Simulation summary

Task: estimate the DFT-PBEsol result for Sc2Mn2PbSi (Imma).
Answer: formation energy referenced to the P4/nmm phases of ScMnPb and ScMnSi 64.35 meV atom⁻¹, VRH Poisson's ratio 0.299, longitudinal sound speed in the polycrystalline material 4.967 km/s, aggregate shear-wave velocity VS 2.659 km/s and Debye temperature from elastic wave velocities 339.7 K